DFT results

With r²SCAN+rVV10, we obtain for TlAgZnSiS4 in I-4 a magnetic moment of 0.00 Bohr magnetons per atom.